{"formula": "pristine (0001) facet of Co", "case": "ordered monolayer of the carboxylic acid C11H5F17O2 (R-COOH → RCOO* + ½ H2, R = 1H,1H,2H,2H-perfluorodecyl), 2.72 molecules per nm², 1 per cell", "xc": "rev-vdW-DF2", "remark": "this kind of calculation missed its lab check; such changes were mostly too negative", "work-function modification Δϕ due to the coating [eV]": 0.27}
{"formula": "clean anatase TiO₂(101) surface", "case": "ordered monolayer of the thiol C7H8S (R-SH → RS* + H*, R = benzyl, H* on a surface anion), 5.17 molecules per nm², 2 per cell", "xc": "optB88-vdW on rev-vdW-DF2 geometries", "remark": "this kind of calculation missed its lab check; such changes were mostly too negative; protons moved, so the layer isn't quite the equation's product", "ΔΦ (vacuum level shift, no band bending) [eV]": -1.23}
{"formula": "pristine (111) facet of Rh", "case": "ordered monolayer of the sulfonic acid C4H10O3S (R-SO3H → RSO3* + ½ H2, R = butyl), 4.6 molecules per nm², 2 per cell", "xc": "optB88-vdW on rev-vdW-DF2 geometries", "remark": "this kind of calculation missed its lab check; such changes were mostly too negative; noisy by about 0.05 eV", "work-function modification Δϕ due to the coating [eV]": -1.33}
{"formula": "Si(111), with one OH on each top Si atom", "case": "ordered monolayer of the silanetriol C12H28O3Si (O-H* + R-Si(OH)3 → O-Si(OH)2R* + H2O, R = dodecyl), 3.91 molecules per nm², 2 per cell", "xc": "BEEF-vdW on rev-vdW-DF2 geometries", "remark": "this kind of calculation missed its lab check; such changes were mostly too negative; the silanes aren't cross-linked", "ΔΦ (vacuum level shift, no band bending) [eV]": 0.58}
{"formula": "bare AlN(10-10)", "case": "ordered monolayer of the thiol C11H24S (R-SH → RS* + H*, R = undecyl, H* on a surface anion), 3.24 molecules per nm², 1 per cell", "xc": "BEEF-vdW on rev-vdW-DF2 geometries", "remark": "this kind of calculation missed its lab check; such changes were mostly too negative", "ΔΦ (vacuum level shift, no band bending) [eV]": -0.76}
{"formula": "4H-SiC(0001), with one OH on each top Si atom", "case": "ordered monolayer of the silanetriol C12H25F3O3Si (O-H* + R-Si(OH)3 → O-Si(OH)2R* + H2O, R = 12,12,12-trifluorododecyl), 4.88 molecules per nm², 2 per cell", "xc": "optB88-vdW on rev-vdW-DF2 geometries", "remark": "this kind of calculation missed its lab check; on the hexagonally stacked one of this polytype's two terraces; such changes were mostly too negative; the silanes aren't cross-linked; the uncoated slab has two close forms, which differ in work function", "ΔΦ (vacuum level shift, no band bending) [eV]": 2.66}
{"formula": "unmodified NiAl (110) surface", "case": "ordered monolayer of the alcohol C12H26O (R-OH → RO* + ½ H2, R = dodecyl), 3.46 molecules per nm², 2 per cell", "xc": "optB88-vdW on rev-vdW-DF2 geometries", "remark": "this kind of calculation missed its lab check; such changes were mostly too negative; noisy by about 0.05 eV", "work-function modification Δϕ due to the coating [eV]": -1.80}
{"formula": "bare Au(111)", "case": "ordered monolayer of the thiol C11H24OS (R-SH → RS* + ½ H2, R = 11-hydroxyundecyl), 4.58 molecules per nm², 1 per cell", "xc": "r²SCAN+rVV10 on rev-vdW-DF2 geometries", "remark": "this kind of calculation missed its lab check; without the metal adatoms that real thiolates bind; such changes were mostly too negative; without the herringbone reconstruction", "work-function modification Δϕ due to the coating [eV]": -1.86}
{"formula": "bare Al(111)", "case": "ordered monolayer of the carboxylic acid C19H38O2 (R-COOH → RCOO* + ½ H2, R = octadecyl), 3.63 molecules per nm², 1 per cell", "xc": "BEEF-vdW on rev-vdW-DF2 geometries", "remark": "this kind of calculation missed its lab check; such changes were mostly too negative; a thicker slab binds a little more weakly", "work-function modification Δϕ due to the coating [eV]": -1.60}
{"formula": "pristine (111) facet of Ni", "case": "ordered monolayer of the thiol C11H24OS (R-SH → RS* + ½ H2, R = 11-hydroxyundecyl), 3.85 molecules per nm², 1 per cell", "xc": "optB88-vdW on rev-vdW-DF2 geometries", "remark": "this kind of calculation missed its lab check; such changes were mostly too negative; noisy by about 0.05 eV", "work-function modification Δϕ due to the coating [eV]": -1.51}
{"formula": "bare Pt(111)", "case": "ordered monolayer of the phosphonic acid C6H7O3P (R-PO(OH)2 → RPO3* + H2, R = phenyl), 5 molecules per nm², 2 per cell", "xc": "optB88-vdW on rev-vdW-DF2 geometries", "remark": "this kind of calculation missed its lab check; such changes were mostly too negative; noisy by about 0.05 eV", "work-function modification Δϕ due to the coating [eV]": -1.86}
{"formula": "OH-covered (0001) face of α-Al₂O₃ bearing 15.3 bridging OH groups per square nanometre", "case": "ordered monolayer of the aminosilane C10H12F5NSi (O-H* + R-SiMe2(NMe2) → O-SiMe2R* + HNMe2, R = pentafluorophenyl), 2.56 molecules per nm², 2 per cell", "xc": "r²SCAN+rVV10 on rev-vdW-DF2 geometries", "remark": "this kind of calculation missed its lab check; such changes were mostly too negative", "ΔΦ (vacuum level shift, no band bending) [eV]": 1.52}
{"formula": "unmodified GaN (101̄0) surface", "case": "ordered monolayer of the carboxylic acid C13H26O2 (R-COOH → RCOO* + H*, R = dodecyl, H* on a surface anion), 3.04 molecules per nm², 1 per cell", "xc": "optB88-vdW on rev-vdW-DF2 geometries", "remark": "this kind of calculation missed its lab check; such changes were mostly too negative", "ΔΦ (vacuum level shift, no band bending) [eV]": -1.26}
{"formula": "α-quartz SiO2(10-10) with 7.6 vicinal silanols per nm²", "case": "ordered monolayer of the silanetriol C8H20O3Si (O-H* + R-Si(OH)3 → O-Si(OH)2R* + H2O, R = octyl), 3.82 molecules per nm², 1 per cell", "xc": "optB88-vdW on rev-vdW-DF2 geometries", "remark": "this kind of calculation missed its lab check; such changes were mostly too negative; the silanes aren't cross-linked", "ΔΦ (vacuum level shift, no band bending) [eV]": -0.34}
{"formula": "pristine (100) facet of Cu", "case": "ordered monolayer of C6H6O (R-OH → RO* + ½ H2, R = phenyl), 5.26 molecules per nm², 2 per cell", "xc": "rev-vdW-DF2", "remark": "this kind of calculation missed its lab check; such changes were mostly too negative", "work-function modification Δϕ due to the coating [eV]": -0.55}
{"formula": "bare Ta(110)", "case": "ordered monolayer of the amine C6H7N (R-NH2 → RNH2*, R = phenyl), 5.21 molecules per nm², 2 per cell", "xc": "rev-vdW-DF2", "remark": "this kind of calculation missed its lab check; such changes were mostly too negative; not every molecule is bonded to the surface", "work-function modification Δϕ due to the coating [eV]": -1.40}